compound, symmetry, functional, photon energy at which the direct absorption coefficient reaches 1 μm⁻¹ [eV], computed blueshift of the absorption onset from the bandgap [eV], photon energy at which the direct absorption coefficient reaches 10 μm⁻¹ [eV], α at 589 nm (direct transitions only) [per μm], ideal solar cell efficiency for a 0.5 μm thick absorber with direct absorption only [%]
SrMo2O2(P2O7)2, "P2_1/c, #14", r²SCAN+U shifted to the HSE06 gap, 3.22, 0.00, 3.98, 0.00, 1.2
CaHPO3·H2O, "P2_1/c, #14", r²SCAN+rVV10 shifted to the HSE06 gap, 8.36, 0.24, 8.62, 0.00, 0.0
ordered EuI0.5Br1.5, "P6_3mc, #186", r²SCAN+rVV10 shifted to the HSE06 gap, 3.25, 0.11, 3.59, 0.00, 2.4
Pb8O5(PO4)2, "C2/m, #12", r²SCAN+rVV10 shifted to the HSE06 gap, 3.41, 0.39, 4.10, 0.00, 1.5
Li2Tl2ThS4, "C2/m, #12", r²SCAN shifted to the HSE06 gap, 3.04, 0.42, 3.58, 0.00, 4.3
C8H12N2O4S2Zn, "P2_1, #4", r²SCAN+rVV10 shifted to the HSE06 gap, 5.45, 0.06, 6.88, 0.00, 0.0
Cs2TlI3, "Immm, #71", r²SCAN shifted to the HSE06 gap with spin–orbit coupling, 3.64, 0.05, 3.68, 0.00, 0.7
MoSbOF9, "P2_1/c, #14", r²SCAN+rVV10 shifted to the HSE06 gap, 5.78, 0.11, 6.81, 0.00, 0.0
C10H17NO5S, "C2, #5", r²SCAN+rVV10 shifted to the HSE06 gap, 5.21, 0.00, 5.37, 0.00, 0.0
CaMg2Br6, "C2/m, #12", r²SCAN+rVV10 shifted to the HSE06 gap, 5.54, 0.12, 6.19, 0.00, 0.0
AgZn3GaS5, P1, r²SCAN shifted to the HSE06 gap, 2.94, 0.08, 4.15, 0.00, 5.2
C18H20N2O6S2, "C2, #5", r²SCAN+rVV10 shifted to the HSE06 gap, 4.45, 0.29, 5.46, 0.00, 0.0